Task: estimate the r2SCAN result for MgMoO$_4$ [#63] (T = 600 K).
Answer: phonon frequency below which 50% of the heat is carried 86 cm⁻¹ and phonon frequency below which 90% of the heat is carried 301 cm⁻¹

Task: estimate the r2SCAN result for CaV$_2$O$_6$ [#15] (T = 300 K).
Answer: phonon frequency below which 50% of the heat is carried 102 cm⁻¹ and phonon frequency below which 90% of the heat is carried 718 cm⁻¹